| Crystal | Symmetry | System | Functional | Result | lab value |
|---|---|---|---|---|---|
| B2 PtHf | No. 221 | - | rSCAN | second-order elastic constant C44 47.17 GPa; Poisson's ratio νH in the Hill approximation 0.414; vL (polycrystal) 3.764 km/s; vt (polycrystal) 1.445 km/s; ΘD (elastic) 185.8 K | - |
| thortveitite-type In2Ge2O7 | No. 12 | - | PBE+D3(BJ) | calculated E_gap 2.09 eV | band gap 4.43 eV |
| AlB3N4 | No. 44 | at 4 GPa | PET-OMAD-S+D3(BJ) (machine-learned potential) | cell volume per atom 9.2 Å³/atom | - |
| Hg6SeTe5 | No. 10 | - | r2SCAN meta-GGA | electronic DOS in a window of about ±0.4 eV centered on the Fermi energy 0.291 states/eV per atom | - |